According to HISS, Ga vacancy (V_Ga) near the heterojunction of pseudomorphic Al0.5Ga0.5N with GaN(0001) (6.2 Å into the GaN from interface 1, the Ga face, (0001), of GaN against Al0.5Ga0.5N, at a site bonded to 4 N) (remark: one site in one model; the defect moves or rebonds away from this site; the same calculation in HSE06 missed its lab check) has an effective correlation energy U (charge +3) of 0.84 eV.
At the HISS level, H_i near the SiO2/Si0.75Ge0.25(001) interface, Si0.75Ge0.25 coherently strained to Si (1.0 Å into the amorphous SiO2 from interface 2, bonded to 1 O at charge +1, bonded to 1 Si at charge -1) (remark: one site in one model; its rebonding leaves an atom further out short of a bond; the same calculation in HSE06 missed its lab check) shows an effective correlation energy U (charge 0) of 0.17 eV.
At the r²SCAN level, interstitial C near the interface of nitrided SiO2 on the polar faces of 4H-SiC (1.2 Å into the amorphous SiO2 from interface 1, the Si face, (0001), of 4H-SiC against nitrided SiO2, bonded to 1 C + 1 H at charge +2, bonded to 1 C + 1 H + 2 Si at charge -2) (remark: one site in one model; the defect moves or rebonds away from this site; not converged with the cell's size; the same calculation in HSE06 missed its lab check) shows an effective correlation energy U (charge +1) of 0.31 eV.
According to HISS, interstitial-type H defect near the boundary of non-crystalline La2O3 on non-crystalline SiO2 (4.0 Å into the amorphous La2O3 from interface 1, bonded to 1 La + 1 O at charge +1, bonded to 3 La at charge -1) (remark: one site in one model; includes a wider rearrangement of the stack; the H stays a proton, with its electrons on the stack's own atoms; a charge may be bound only by the small cell; the same calculation in HSE06 missed its lab check) has an effective correlation energy U (charge 0) of -1.52 eV.
At the r²SCAN level, interstitial O near the interface of amorphous HfO2 on amorphous InGa3Zn2O8 (0.0 Å into the amorphous HfO2 from interface 2, bonded to 2 O at charge +2, bonded to 2 Hf + 1 In + 1 Zn at charge -2) (remark: one site in one model; includes a wider rearrangement of the stack; the defect moves or rebonds away from this site; not converged with the cell's size; the same calculation in HSE06 missed its lab check) shows an effective correlation energy U (charge -1) of -0.30 eV.
At the HSE06 level, zinc substituting for aluminum near the interface of amorphous Al2O3 on amorphous In3GaZn2O8 (0.3 Å into the amorphous In3GaZn2O8 from interface 1, at a site bonded to 5 O) (remark: one site in one model; involves a charge at which the stack's own anions bond to each other; not converged with the cell's size; this method missed its lab check) shows an effective correlation energy U (charge 0) of -0.07 eV.
At the HSE06 (relaxed in HSE06) level, interstitial O2 in amorphous Ga-Zn-O (Ga:Zn = 5:1) (at a site beside a void where it rests at charge 0 as a triplet O2 molecule, with O bonded to no metal, and O bonded to no metal) (remark: a learned potential made the glass; not checked against measurements, and a related check on crystals missed; one site in one model) shows an effective correlation energy U of -0.29 eV.
At the HISS level, a vacant As site near the interface of Al2O3 with As-terminated In0.5Ga0.5As(001) (6.8 Å into the In0.5Ga0.5As from interface 1, the upper As-terminated (001) face of In0.5Ga0.5As against Al2O3, at a site bonded to 2 Ga + 2 In) (remark: one site in one model; includes a wider rearrangement of the stack; the same calculation in HSE06 missed its lab check) shows an effective correlation energy U (charge -1) of 0.37 eV.
According to TASK, substitutional In on the P site near the In-terminated InP(001) surface covered with Al2O3 (4.7 Å into the InP from interface 2, the lower cation-terminated (001) face of InP against Al2O3, at a site bonded to 4 In) (remark: one site in one model; the same calculation in HSE06 missed its lab check) has an effective correlation energy U (charge +1) of 0.20 eV, an effective correlation energy U (charge 0) of 0.49 eV and an effective correlation energy U (charge -1) of 0.49 eV.
At the HSE06 level, interstitial-type N defect near the boundary of non-crystalline HfO2 on non-crystalline In3GaZn2O8 (0.6 Å into the amorphous In3GaZn2O8 from interface 2, bonded to 2 O at charge +3, bonded to 2 Hf + 1 In + 1 O at charge -1) (remark: one site in one model; includes a wider rearrangement of the stack; not converged with the cell's size; this method missed its lab check) shows an effective correlation energy U (charge +2) of 0.51 eV, an effective correlation energy U (charge +1) of 0.12 eV and an effective correlation energy U (charge 0) of 0.48 eV.
According to HISS, a vacant O site near the interface of orthorhombic-phase HfO2(100) on amorphous SiO2 (4.5 Å into the orthorhombic HfO2 from interface 1, at a site bonded to 3 Hf) (remark: one site in one model; the same calculation in HSE06 missed its lab check) has an effective correlation energy U (charge 0) of 1.38 eV and an effective correlation energy U (charge -1) of -0.30 eV.
At the r²SCAN level, interstitial O2 in amorphous Ga-Zn-O (Ga:Zn = 1:1) (at a site beside a void where it rests at charge 0 as a triplet O2 molecule, with O bonded to Zn at 2.36 Å, and O bonded to no metal) (remark: a learned potential made the glass; not checked against measurements, and a related check on crystals missed; one site in one model) shows an effective correlation energy U of 0.22 eV.
According to HSE06, near-interface H interstitial in GeO2/Ge(110) (5.6 Å into the amorphous GeO2 from interface 2, bonded to 1 O at charge +1, bonded to 1 O at charge -1) (remark: one site in one model; its rebonding leaves an atom further out short of a bond; the H stays a proton, with its electrons on the stack's own atoms; this method missed its lab check) has an effective correlation energy U (charge 0) of -0.44 eV.
At the r²SCAN level, interstitial-type O defect near the boundary of non-crystalline SiO2 on non-crystalline InGaZnO4 (5.7 Å into the amorphous InGaZnO4 from interface 1, bonded to 1 In + 1 O + 1 Zn at charge +2, bonded to 2 Ga + 1 In + 1 Zn at charge -2) (remark: one site in one model; the defect moves or rebonds away from this site; its depth differs with its charge; the same calculation in HSE06 missed its lab check) shows an effective correlation energy U (charge 0) of 1.01 eV.
At the HISS level, an In vacancy near the heterointerface of In0.5Ga0.5As grown pseudomorphically on InP(001) (0.8 Å into the InP from interface 1, at a site bonded to 2 As + 2 P) (remark: one site in one model; the defect moves or rebonds away from this site; not converged with the cell's size; a broken-symmetry spin state; the same calculation in HSE06 missed its lab check) shows an effective correlation energy U (charge 0) of -0.47 eV.
At the HISS level, interstitial-type H defect near the boundary of non-crystalline La2O3 on non-crystalline HfO2 (6.3 Å into the amorphous La2O3 from interface 2, bonded to 1 O at charge +1, bonded to 4 La at charge -1) (remark: one site in one model; the H stays a proton, with its electrons on the stack's own atoms; its depth differs with its charge; the same calculation in HSE06 missed its lab check) shows an effective correlation energy U (charge 0) of -1.78 eV.
According to r²SCAN, tin substituting for zinc near the interface of amorphous Al2O3 on amorphous InGaZn4O7 (0.3 Å into the amorphous Al2O3 from interface 2, at a site bonded to 3 O) (remark: one site in one model; the same calculation in HSE06 missed its lab check) has an effective correlation energy U (charge +1) of -0.25 eV.
According to HISS, interstitial-type H defect near the boundary of non-crystalline Al2O3 on non-crystalline SiO2 (0.7 Å into the amorphous SiO2 from interface 1, bonded to 1 O at charge +1, bonded to 2 Al at charge -1) (remark: one site in one model; its depth differs with its charge; the same calculation in HSE06 missed its lab check) has an effective correlation energy U (charge 0) of -3.21 eV.
According to HISS, interstitial O near the interface of amorphous HfO2 on amorphous In2O3 (0.3 Å into the amorphous HfO2 from interface 2, bonded to 1 Hf + 2 O at charge +2, bonded to 3 Hf at charge -2) (remark: one site in one model; includes a wider rearrangement of the stack; not converged with the cell's size; its depth differs with its charge; the same calculation in HSE06 missed its lab check) has an effective correlation energy U (charge -1) of -0.85 eV.
According to TASK, interstitial O near the orthorhombic Hf0.5Zr0.5O2(100)/amorphous SiO2 interface (1.6 Å into the orthorhombic Hf0.5Zr0.5O2 from interface 2, bonded to 2 Hf + 1 O + 1 Zr at charge +2, bonded to 1 Hf + 2 Zr at charge -2) (remark: one site in one model; includes a wider rearrangement of the stack; the defect moves or rebonds away from this site; the same calculation in HSE06 missed its lab check) has an effective correlation energy U (charge 0) of 1.99 eV and an effective correlation energy U (charge -1) of -1.54 eV.
At the r²SCAN level, near-interface H interstitial in Si4O5N2/Si(001) (1.3 Å into the Si from interface 1, bonded to 1 N at charge +1, bonded to 1 Si at charge -1) (remark: one site in one model; its rebonding leaves an atom further out short of a bond; its depth differs with its charge; the same calculation in HSE06 missed its lab check) shows an effective correlation energy U (charge 0) of -0.84 eV.
At the r²SCAN level, a vacant arsenic site near the boundary between the HfO2 overlayer and indium-terminated InAs(001) (1.9 Å into the InAs from interface 1, the upper cation-terminated (001) face of InAs against HfO2, at a site bonded to 4 In) (remark: one site in one model; includes a wider rearrangement of the stack; not converged with the cell's size; the same calculation in HSE06 missed its lab check) shows an effective correlation energy U (charge 0) of -0.20 eV, an effective correlation energy U (charge -1) of 0.61 eV, an effective correlation energy U (charge -2) of -0.24 eV and an effective correlation energy U (charge -3) of 0.88 eV.
At the HISS level, the N_O defect in a-In-Ga-Zn-O with a cation ratio of In:Ga:Zn = 2:3:1 (at an O site originally bonded to Ga at 1.81 Å, Ga at 1.87 Å, In at 2.25 Å) (remark: a learned potential made the glass; not checked against measurements, and a related check on crystals missed; a single hole may be bound too weakly; one site in one model) shows an effective correlation energy U of -0.26 eV.
According to r²SCAN, near-interface O interstitial in HfSiO4/Si(001) (0.5 Å into the Si from interface 2, the lower (001) face of Si against HfSiO4, bonded to 3 Si at charge +2, bonded to 2 Si at charge -2) (remark: one site in one model; not converged with the cell's size; its depth differs with its charge; the same calculation in HSE06 missed its lab check) has an effective correlation energy U (charge +1) of -2.55 eV.